DFT results

RuRh4 (I4/m), (001) surface plane, 5.7 Å thin film | HSE06 | calculated band gap: 0.00 eV
Sc2AgGa (P4/mmm), (110) surface, 9.3 Å film | HSE06 | calculated band gap: 0.00 eV